## TiPt2Cu (I4/mmm), (110) surface
DFT-r2SCAN results
surface formation energy: 2.40 J m-2

## trigonal As2 Mn1 O6(21-31) (P-31m)
DFT-r2SCAN results
surface formation energy: 1.14 J m-2

## tetragonal La1 Ru1 Si3(1 1 2) (I4mm)
DFT-r2SCAN results
surface formation energy: 1.37 J m-2

## C36 Laves phase MgNi2(10-10)
DFT-r2SCAN results
surface formation energy: 1.83 J m-2

## orthorhombic Co4 Mg9 Y11(1 0 0) (Cmmm)
DFT-r2SCAN results
surface formation energy: 0.99 J m-2

## hexagonal Au1 Sc1 Si1(10-12) (P-6m2)
DFT-r2SCAN results
surface formation energy: 1.42 J m-2

## monoclinic Hf2 Se3(0 1 0) (Cc)
r2SCAN+rVV10 results
surface formation energy: 0.87 J m-2

## tetragonal MoO2(3 0 1)
r2SCAN+U+rVV10 results
surface formation energy: 1.77 J m-2

## hexagonal Bi3 Ga1 Nd5(21-30) (P6_3/mcm)
r2SCAN+rVV10 results
surface formation energy: 1.01 J m-2

## monoclinic Ag2 Cd1 Ge1 S2 Te2(1 0 0) (C2)
r2SCAN+rVV10 results
remark: may be polar
surface formation energy: 0.89 J m-2

## Mg4CdTe5 (P3m1), (10-10) surface
DFT-r2SCAN results
surface formation energy: 0.33 J m-2

## Mg2CdTeSe2 (Cmc21), (100) surface
r2SCAN+rVV10 results
surface formation energy: 0.44 J m-2